First-principles data

r²SCAN+rVV10 gives a 5-atom Cu cluster on Ge(100)-(2×1), with one H on each dimer atom (lowest form found, unreacted with the surface) (remark: this method missed its lab check; rests on an intact structure that is metastable against reacting with the surface) a formation energy per metal atom (reference: bulk metal) of 1.36 eV, an E_bind per atom, free-atom reference (positive = stable) of 2.77 eV and an E_frag (3 + 2 atoms, fragments adsorbed) of 1.33 eV.

PBEsol gives wurtzite GaN containing 41.7 at.% scandium relative to total cations (uniform switching path through layered-hexagonal, (0001) film, ε_biax = 0%, one quasirandom Ga₂₈Sc₂₀N₄₈ cell) (remark: not checked against measurements) a ferroelectric switching energy barrier of 240.2 meV per formula unit and a reaction energy of polarization switching, E_final − E_initial, without dopant rearrangement of -1.3 meV per formula unit.

rev-vdW-DF2 gives *SiHI₃ → *SiI₃ + *H on t-MoSi₂(112) (tetragonal phase, Si-terminated) (remark: not checked against measurements; a pose with a barely broken bond is lower) a reaction energy with each species adsorbed separately of -1.32 eV.

HSE06 ΔSCF on r²SCAN geometries gives a Ga atom (with a share of the trapped electrons; neighbours O at 1.84, 1.92 and 1.94 Å; nearest metal Ga at 2.47 Å; 1.61 Å from the defect) at an O vacancy (charge 0; the missing O was bonded to 3 Ga; nearest metals Ga at 1.6 Å, Ga at 1.6 Å, Ga at 2.4 Å, Ga at 3.2 Å and Zn at 3.4 Å) in amorphous mixed oxide of indium, gallium and zinc in the atomic proportions 1:2:1 (remark: not checked against measurements; a learned potential made the glass) a ΔEB(Ga 2p) with respect to the pristine-film Ga average of -0.39 eV.